We ran CCSD(T)//ωB97X-D3(BJ) on the removal of NH2 from gaseous V(NH2)2 to leave V(NH2) (remark: not checked against measurements) and found that its bond strength (BDE, 0 K) is 3.91 eV.
We ran ωB97M-V//ωB97X-D3(BJ) on the gas-phase dissociation PH(tBu) → P(tBu) + H (remark: not checked against measurements) and found that its bond strength (BDE, 0 K) is 3.28 eV.
We ran PBE0-D3(BJ)//ωB97X-D3(BJ) on the gas-phase dissociation SbEt → Sb + C2H5 (remark: not checked against measurements) and found that its bond strength (BDE, 0 K) is 1.93 eV.
We ran r2SCAN-D4//ωB97X-D3(BJ) on gas-phase SeOF2 fragmenting into SeOF and atomic fluorine (remark: not checked against measurements) and found that its bond strength (BDE, 0 K) is 3.72 eV.
We ran r2SCAN-D4//ωB97X-D3(BJ) on the gas-phase dissociation MoO2(NMe2) → MoO2 + NMe2 (remark: not checked against measurements) and found that its bond strength (BDE, 0 K) is 3.78 eV.
When gas-phase C2H3 fragmenting into C2H2 and atomic hydrogen (parent molecule: vinyl radical) is calculated with PBE0-D3(BJ)//ωB97X-D3(BJ) (remark: not checked against measurements), the bond strength (BDE, 0 K) is 1.72 eV.
When the gas-phase dissociation AlCl(NHtBu) → Al(NHtBu) + Cl is calculated with r2SCAN-D4//ωB97X-D3(BJ) (remark: not checked against measurements), the bond strength (BDE, 0 K) is 3.67 eV.
When the gas-phase dissociation CoCl2(OH) → CoCl2 + OH is calculated with CCSD(T)//ωB97X-D3(BJ) (remark: not checked against measurements), the bond strength (BDE, 0 K) is 2.03 eV.
We ran B2GP-PLYP-D3(BJ)//ωB97X-D3(BJ) on the gas-phase dissociation Cu(nacnac)(CO) → Cu(CO) + nacnac (nacnac: N,N'-dimethyl-2,4-pentanediiminato) (remark: not checked against measurements; spin-contaminated) and found that its bond strength (BDE, 0 K) is 4.95 eV.
When the dissociation of gaseous SiH2=NH into SiH2N and H (parent molecule: silanimine) is calculated with B2GP-PLYP-D3(BJ)//ωB97X-D3(BJ) (remark: not checked against measurements), the bond strength (BDE, 0 K) is 4.65 eV.
When gas-phase InH2Br fragmenting into InH2 and atomic bromine is calculated with r2SCAN-D4//ωB97X-D3(BJ) (remark: not checked against measurements), the bond strength (BDE, 0 K) is 3.67 eV.
When the gas-phase dissociation Ge(vinyl)4 → Ge(vinyl)3 + C2H3 is calculated with ωB97M-V//ωB97X-D3(BJ) (remark: not checked against measurements), the bond strength (BDE, 0 K) is 3.66 eV.
When the gas-phase dissociation RuF2(CO) → RuF(CO) + F is calculated with CCSD(T)//ωB97X-D3(BJ) (remark: not checked against measurements), the bond strength (BDE, 0 K) is 4.21 eV.
When the gas-phase dissociation ZnH(OEt) → Zn(OEt) + H is calculated with PBE0-D3(BJ)//ωB97X-D3(BJ) (remark: not checked against measurements), the bond strength (BDE, 0 K) is 3.30 eV.
When the gas-phase dissociation SiHMeCl → SiHCl + CH3 is calculated with ωB97M-V//ωB97X-D3(BJ) (remark: not checked against measurements), the bond strength (BDE, 0 K) is 2.35 eV.
We ran r2SCAN-D4//ωB97X-D3(BJ) on the gas-phase dissociation Ta(iPr)F4 → TaF4 + iPr (remark: not checked against measurements) and found that its bond strength (BDE, 0 K) is 2.57 eV.
When the gas-phase dissociation Ta(NtBu)(OH)2 → Ta(NtBu)(OH) + OH is calculated with ωB97M-V//ωB97X-D3(BJ) (remark: not checked against measurements; spin-contaminated), the bond strength (BDE, 0 K) is 5.46 eV.
When gas-phase TaOBr fragmenting into TaO and atomic bromine is calculated with CCSD(T)//ωB97X-D3(BJ) (remark: not checked against measurements; a ground state's spin is unsure), the bond strength (BDE, 0 K) is 3.52 eV.
When gas-phase AlHCl2 fragmenting into AlHCl and atomic chlorine is calculated with CCSD(T)//ωB97X-D3(BJ) (remark: not checked against measurements), the bond strength (BDE, 0 K) is 5.06 eV.
We ran CCSD(T)//ωB97X-D3(BJ) on the gas-phase dissociation AlMe2(OEt) → AlMe(OEt) + CH3 (remark: not checked against measurements) and found that its bond strength (BDE, 0 K) is 3.53 eV.
We ran PBE0-D3(BJ)//ωB97X-D3(BJ) on gas-phase PF3 fragmenting into PF2 and atomic fluorine (remark: not checked against measurements) and found that its bond strength (BDE, 0 K) is 5.42 eV.
We ran B2GP-PLYP-D3(BJ)//ωB97X-D3(BJ) on the gas-phase dissociation BMe3(PH3) → BMe3 + PH3 (remark: not checked against measurements) and found that its bond strength (BDE, 0 K) is 0.06 eV.
When the gas-phase dissociation MnOF2 → MnF2 + O is calculated with ωB97M-V//ωB97X-D3(BJ) (remark: not checked against measurements; the double hybrid and the other functionals disagree), the bond strength (BDE, 0 K) is 2.45 eV.
We ran B2GP-PLYP-D3(BJ)//ωB97X-D3(BJ) on the gas-phase dissociation SiCl3(OSiMe3) → SiCl3 + OSiMe3 (remark: not checked against measurements) and found that its bond strength (BDE, 0 K) is 5.94 eV.
We ran PBE0-D3(BJ)//ωB97X-D3(BJ) on the gas-phase dissociation AlCpCl2 → AlCl2 + Cp (remark: not checked against measurements) and found that its bond strength (BDE, 0 K) is 3.36 eV.
When the gas-phase dissociation MoCpH → MoCp + H is calculated with PBE0-D3(BJ)//ωB97X-D3(BJ) (remark: not checked against measurements; a ground state's spin is unsure), the bond strength (BDE, 0 K) is 2.99 eV.
We ran B2GP-PLYP-D3(BJ)//ωB97X-D3(BJ) on the gas-phase dissociation ScCl3(OMe2) → ScCl2(OMe2) + Cl (remark: not checked against measurements) and found that its bond strength (BDE, 0 K) is 5.31 eV.
We ran PBE0-D3(BJ)//ωB97X-D3(BJ) on the gas-phase dissociation THF → C4H7O (SMILES [CH]1CCCO1) + H (parent molecule: tetrahydrofuran) (remark: not checked against measurements) and found that its bond strength (BDE, 0 K) is 3.76 eV.
We ran ωB97M-V//ωB97X-D3(BJ) on gas-phase SbOF2 fragmenting into SbOF and atomic fluorine (remark: not checked against measurements) and found that its bond strength (BDE, 0 K) is 3.07 eV.
We ran B2GP-PLYP-D3(BJ)//ωB97X-D3(BJ) on the removal of OH from gaseous WO2(OH)2 to leave WO2(OH) (remark: not checked against measurements) and found that its bond strength (BDE, 0 K) is 5.18 eV.
When the gas-phase dissociation SbMe2(NCO) → SbMe(NCO) + CH3 is calculated with B2GP-PLYP-D3(BJ)//ωB97X-D3(BJ) (remark: not checked against measurements), the bond strength (BDE, 0 K) is 2.47 eV.
When the removal of AsH3 from gaseous InH2(AsH3) to leave InH2 is calculated with B2GP-PLYP-D3(BJ)//ωB97X-D3(BJ) (remark: not checked against measurements), the bond strength (BDE, 0 K) is 0.32 eV.